Calculated properties

Formula & System & Method & Remark & Result \\
\hline
freestanding (111)-oriented monoclinic ZrO2 (P21/c) thin film with a thickness of 2 cation layers & H2O coverage of 4 per 49 Å² on each side & one-shot HSE06 on r²SCAN+rVV10 orbitals and geometries & this method missed its lab check; sensitive to the arrangement of H; the k-mesh can miss a band edge & ionisation energy (from the bulk band edge, mean of both faces) 7.18 eV \\
unsupported (011) nanosheet comprising 5 cationic layers of orthorhombic Pbcn-Hf0.5Zr0.5O2 & indices in the a, b, c = 4.9, 5.7, 5.2 Å setting, Hf/Zr alternating plane by plane, adsorbate-free & r²SCAN+rVV10 & the same calculation in HSE06 missed its lab check; it may have no barrier to the lower form; only metastable; the k-mesh can miss a band edge & ionisation energy (from the bulk band edge, face with the higher vacuum level) 6.95 eV; ionisation energy (from the bulk band edge, face with the lower vacuum level) 6.66 eV \\
vacuum-separated HfO2 (001) slab containing 12 cation planes and constructed from the non-centrosymmetric orthorhombic structure (space group Pca2_1) & polarization along c, 1 OH⁻ adsorbed on the positive surface and 1 H⁺ on the negative surface per 26 Å² cell & one-shot HSE06 on r²SCAN+rVV10 orbitals and geometries & not checked against measurements; sensitive to the arrangement of H; the k-mesh can miss a band edge & ionisation energy (polarization's positive face) 7.79 eV; ionisation energy (polarization's negative face) 7.14 eV; electron affinity (polarization's positive face) 2.69 eV; electron affinity (polarization's negative face) 2.05 eV; calculated band gap (counting any surface states) 5.09 eV \\
freestanding (100)-oriented film of rocksalt MgO (Fm-3m, 8 cation layers thick) & 2×2 surface unit cell, area 35 Å², NH3 adsorbed on both sides, 1 on each & one-shot HSE06 on r²SCAN+rVV10 orbitals and geometries & not checked against measurements; sensitive to the arrangement of H; the k-mesh can miss a band edge & ionisation energy (mean of both faces) 4.75 eV; electron affinity (mean of both faces) 0.79 eV; calculated band gap (counting any surface states) 3.96 eV \\